Computed values

NiSi (nickel monosilicide) (P6₃/mmc, #194) was studied in LDA, where its density of states within about 0.2 eV of the Fermi level equals 0.481 states/eV per atom and its mean Fermi velocity equals 7.080 10⁵ m/s.

Within rev-vdW-DF2, alpha-iron disilicide is found to have a density of states within about 0.2 eV of the Fermi level of 0.413 states/eV per atom and a mean Fermi velocity of 2.398 10⁵ m/s.